First-principles data

Calculations on K3AgCd2F9 in P-3m1, trigonal with HSE yield a calculated least direct gap of 1.43 eV. Calculations on K2RaBr6 in P-1 with HSE yield a calculated least direct gap of 3.05 eV, a calculated band gap with spin-orbit coupling of 3.02 eV and a calculated least direct gap with spin-orbit coupling of 3.02 eV. Calculations on Y4N2Te3 in P21/c, monoclinic with HSE yield a calculated least direct gap of 2.41 eV, a calculated band gap with spin-orbit coupling of 2.18 eV and a calculated least direct gap with spin-orbit coupling of 2.32 eV. Calculations on MgGa2Cl8 in C2/c, monoclinic with HSE yield a calculated least direct gap of 5.59 eV and a calculated band gap with spin-orbit coupling of 5.58 eV. Calculations on Tl2WOCl5 in I4mm, tetragonal with r²SCAN+U+rVV10 yield a calculated least direct gap of 3.00 eV and a calculated band gap with spin-orbit coupling of 2.62 eV. Calculations on Cu3Mn2F12·12H2O in P-1, triclinic with r²SCAN+U yield a calculated least direct gap of 1.44 eV. With r²SCAN+rVV10, we obtain for Cs2NpI2Br4 in I4/mmm, tetragonal a calculated least direct gap of 1.48 eV. Calculations on NaHgPaCl6 in P-31c, trigonal with r²SCAN+rVV10 yield a calculated least direct gap of 1.15 eV and a calculated band gap with spin-orbit coupling of 1.01 eV.